Calculated properties

InGa₆P₅As₂ [#160] by HSE06 hybrid DFT => formation energy -0.45 eV/atom
Ag₂AlBSe₄ [#82] by PET-OMAD-S (machine-learned potential) => bulk modulus 69 GPa
Ca-La-Pd compound CaLaPd [#63] by HSE06 hybrid DFT => volume 32.2 Å³/atom
Pt-Pd compound Pt₅Pd [#65], under +3% shear between [001] and [100] by EAM (force field) => lowest optical phonon at the zone centre (negative if imaginary) 84.27 cm⁻¹
AsSI [#12] by r2SCAN+D3(BJ) => hole mass (harmonic mean over directions) 0.523 m_e
LaP₂O₄I [#123] by r2SCAN meta-GGA => volume 15.8 Å³/atom
ScInTe3 [Cmc21] by rVV10 => volume 33.8 Å³/atom
indium silicide (InSi) [#63] by DFT (PBEsol) => calculated band gap 0.00 eV